{"formula": "GaN:Ca,Zr (8.33 and 8.33 cat%, respectively), layered hexagonal structure with the layers fixed flat", "case": "εxx = εyy = +2% referred to the wurtzite phase's (0001) plane, one SQS realization, Ga40Ca4Zr4N48", "xc": "DFT (LDA)", "remark": "not checked against measurements", "energy relative to the wz film [meV per formula unit]": 331.8}
{"formula": "Ti(CH3)Cl3* → Ti(CH2)Cl3* + H* on Al3Ti(110), Al-terminated, 5.7 C2H5 nm⁻² precoverage", "case": "lateral cell area: 1.4 nm²", "xc": "harmonic transition-state theory on r2SCAN+rVV10//rev-vdW-DF2", "remark": "the same calculation in rev-vdW-DF2 missed its lab check on clean surfaces' barriers; the layer rearranges into a higher form than its reference, and a lower one may exist; a lower path may have been missed; may be too fast, as any rise to the separated fragments isn't counted", "log10 of the reactive sticking probability at 300 °C, assuming no blocking by the layer": -17.0}